First-principles data

compound	case	theory	remark	log10 of the pre-exponential factor of the diffusion coefficient in cm²/s, q = +1, from 100 to 400 °C
hydrogen interstitial (H_i) in low-density amorphous InGaZnO4, density 5.24 g/cc	realization no. 6 of the 168-atom cell	HSE06 (relaxed in HSE06) + transition-state theory with r2SCAN prefactors	a learned potential made the glass; the activation energy is too high, to judge by measurements	-1.3